{"compound": "clean GaSb(110) surface", "system": "etch step *GaBr + HBr(g) → *GaBr-Br + H (on 1 Sb), where Br is shared with Ga (HBr splitting its H-Br bond; once the site has reacted with 1 HBr), simulation cell of 1.58 nm²", "method": "r²SCAN+rVV10", "remark": "not checked against measurements; a barrierless path may exist; a higher saddle may lie on the way; the molecule first splits at other atoms; the saddle covers only a later part of the step; the saddle covers only part of the step", "reverse barrier [eV]": 0.15}
{"compound": "TiCl4* on Si-terminated C54-TiSi2(111) with 3.7 preadsorbed N(CH3)2* per nm²", "system": "in-plane cell area 1.36 nm²", "method": "r²SCAN+rVV10//rev-vdW-DF2", "remark": "the same calculation in rev-vdW-DF2 missed its lab check on clean surfaces", "adsorption energy (negative if bound) [eV]": -0.76}
{"compound": "bixbyite In2O3", "space_group": "Ia-3", "system": "Gd on In's site, C2-symmetric In site, neutral, 1e20 defects/cm³", "method": "r²SCAN + T-matrix and Boltzmann transport", "remark": "this method missed its lab check", "lattice thermal conductivity at 200 K [W/(m K)]": 21.2, "lattice thermal conductivity at 400 K [W/(m K)]": 9.28, "lattice thermal conductivity at 600 K [W/(m K)]": 6.19}
{"compound": "aqueous-phase hydrolysis of the Si-Ge linkage by water in the Si(GeH3)(OH)2-GeH3 cluster representing SiGe", "system": "microsolvated by 4 additional waters, in pure water, associative channel", "method": "B3LYP-D4/C-PCM", "remark": "this method missed its lab check; ωB97M-V's barriers for Ge and SiGe are far above those from measured etch rates", "Gibbs energy rise at 25 °C (between the two points that set ωB97M-V's barrier) [kJ/mol]": 76.8}